Tl<sub>4</sub>In<sub>4</sub>ICl<sub>3</sub>Br<sub>4</sub> in I4mm by MACE-MPA-0 (machine-learned potential) => average volume per atom 34.2 Å³/atom